{"formula": "Ca2NiPoO6", "sg": "P21/c", "xc": "r2SCAN+U", "mean Ni spin moment together with the spin it induces in its surroundings [μB]": 2}
{"formula": "AgCr5S8", "sg": "P21/m, No. 11", "xc": "r2SCAN meta-GGA", "effective mass of electrons along the crystallographic b axis [m0]": 2.4, "m_e* at 13° from [10−1] [m0]": 5.7, "m_e* at 26° from [101] [m0]": 7.6}
{"formula": "Pb2ZrTiO6 (PZT 50/50)", "sg": "R3, No. 146", "xc": "r2SCAN meta-GGA", "m_e* [m0]": 4.10}
{"formula": "Fe4Pd5", "sg": "P63/mcm", "xc": "r2SCAN meta-GGA", "formation enthalpy [eV atom⁻¹]": -0.06}
{"formula": "Sr3SbAs2", "sg": "P-62m, No. 189", "xc": "r2SCAN meta-GGA", "r2SCAN band gap before spin-orbit correction [eV]": 0.09}
{"formula": "CaY2SnO6", "sg": "R3", "xc": "r2SCAN shifted to the HSE06 gap", "threshold energy for direct absorption of 1 per micrometer [eV]": 5.49, "calculated optical absorption onset relative to E_g [eV]": 0.21, "threshold energy for direct absorption of 10 per micrometer [eV]": 5.99, "optical absorption coefficient for vertical transitions at a wavelength of 589 nm [per μm]": 0.00, "photovoltaic efficiency limit of a 0.5 μm film from direct optical transitions [%]": 0.0}
{"formula": "Ni2PtCu3", "sg": "R-3m, No. 166", "xc": "r2SCAN meta-GGA", "saturation magnetic polarisation J_s [T]": 0.20, "spin polarization ratio at the Fermi level [%]": -53}
{"formula": "MgNi7Sb2", "sg": "I4/mmm, No. 139", "xc": "r2SCAN meta-GGA", "Fermi-level DOS including spin-orbit effects [per eV per atom]": 0.73}
{"formula": "AgCrTiS4", "sg": "I212121", "xc": "r2SCAN meta-GGA", "DOS effective mass m_d* of the conduction band [m0]": 0.53, "CB effective density of states at 300 K [cm⁻³]": 9.7e+18, "spacing of the two lowest conduction bands in the spin channel of the CBM [eV]": 0.07, "m_h* [m0]": 0.43, "DOS effective mass m*_DOS (holes) [m0]": 0.54, "valence band effective density of states N_v at 300 K [cm⁻³]": 9.9e+18}
{"formula": "Y8Pt3Te4S", "sg": "R-3m, No. 166", "xc": "r2SCAN+rVV10", "real part of the dielectric function at 633 nm": 4.9, "absorptive part ε_2 of the complex permittivity for 633 nm light": 3.5}
{"formula": "Ni6Pt12Cu", "sg": "R-3, No. 148", "xc": "r2SCAN meta-GGA", "saturation magnetic polarisation J_s [T]": 0.39, "spin polarization ratio at the Fermi level [%]": -39}
{"formula": "Ni3Al2", "sg": "P4/mmm, No. 123", "xc": "r2SCAN meta-GGA", "plasma frequency [eV]": 4.77, "Fermi velocity v_F (rms) [×10⁵ m/s]": 4.29, "bulk resistivity × electron mean free path [×10⁻¹⁶ Ω m²]": 10.3, "smallest principal plasma frequency [eV]": 3.68, "plasma frequency along the direction where it is highest [eV]": 5.23, "ρλ product along the best axis [×10⁻¹⁶ Ω m²]": 8.41}
{"formula": "CsRaTaS4", "sg": "P21/m", "xc": "r2SCAN+rVV10", "mean atomic volume [Å^3/atom]": 32.6}
{"formula": "CsRb2MoF6", "sg": "P21/c, No. 14", "xc": "r2SCAN+U", "V_zz at the Cs nucleus [×10²¹ V/m²]": -8.04, "asymmetry parameter η of the Cs EFG tensor": 0.40, "unsigned quadrupole coupling constant (QCC) of Cs [MHz]": 0.667, "highest ν_NQR(Cs) [MHz]": 0.140, "V_zz at the Rb nucleus [×10²¹ V/m²]": 3.47, "asymmetry parameter η of the Rb EFG tensor": 0.94}
{"formula": "CsLiSeCl6", "sg": "P312, No. 149", "xc": "r2SCAN+rVV10", "VB1–VB2 splitting [eV]": 0.23}
{"formula": "Sc5Sn2Bi", "sg": "I4/mcm", "xc": "r2SCAN meta-GGA", "mean atomic volume [Å^3/atom]": 23.9}
{"formula": "Tl3ScCr2Se6", "sg": "C2/m, No. 12", "xc": "r2SCAN meta-GGA", "V_zz at the Sc nucleus [×10²¹ V/m²]": 0.85, "asymmetry parameter η of the Sc EFG tensor": 0.86, "unsigned quadrupole coupling constant (QCC) of Sc [MHz]": 4.50, "highest ν_NQR(Sc) [MHz]": 0.886, "V_zz at the Cr nucleus [×10²¹ V/m²]": 0.34, "asymmetry parameter η of the Cr EFG tensor": 0.01}
{"formula": "CaPt4In", "sg": "F-43m", "xc": "r2SCAN meta-GGA", "shear modulus of elasticity [GPa]": 51.9, "Young modulus [GPa]": 140, "Poisson's coefficient ν": 0.35, "mass per unit volume [g/cc]": 14.2, "K [GPa]": 158, "elastic anisotropy index Aᵁ": 0.31}
{"formula": "Ag2CuMnO4", "sg": "P2/m, No. 10", "xc": "r2SCAN+U", "maximum sphere-projected spin moment [μB]": 2.64}
{"formula": "NaMg3(HAsO4)2(AsO4)", "sg": "C2/c, No. 15", "xc": "r2SCAN meta-GGA", "unsigned quadrupole coupling constant (QCC) of H [MHz]": 0.086, "highest ν_NQR(H) [MHz]": 0.073}
{"formula": "Ba3Ga2As4", "sg": "C2/c", "xc": "r2SCAN+rVV10", "formation enthalpy [eV atom⁻¹]": -1.07}
{"formula": "Ti4Ga2AlGe5", "sg": "I-4m2, No. 119", "xc": "r2SCAN meta-GGA", "⟨ε_2^inter⟩ (800–2500 nm)": 32}
{"formula": "ordered Hg0.75Zn0.25Se", "sg": "I-42m, No. 121", "xc": "r2SCAN+rVV10", "imaginary dielectric function ε_2 (interband only) at 3 eV": 7.6, "imaginary dielectric function ε_2 (interband only) at 5 eV": 6.8}
{"formula": "Ba5Pd2Bi", "sg": "I4/mcm, No. 140", "xc": "r2SCAN meta-GGA", "magnetic moment [μB per atom]": 0.04}